Computed values

HSE06 hybrid DFT predicts that a regular Al atom (as a self-trapping site) near the interface of amorphous Al2O3 on amorphous InGa3Zn2O8 (d = 1.8 Å from interface 1 into a-Al2O3, local coordination 4 × O) (remark: one site in one model; shallow levels aren't counted) has a lowest-formation-energy charge state across the whole amorphous InGa3Zn2O8 band gap of 0.00 e.